DFT results

Compound & Space group & Theory & Mixing enthalpy with respect to R3m GeBi$_2$Se$_4$ and R3m GeSb$_2$Se$_4$ [meV atom⁻¹] \\
\hline
Ge$_2$BiSb$_3$Se$_8$ & Pm, no. 6 & r2SCAN+rVV10 & -0.138 \\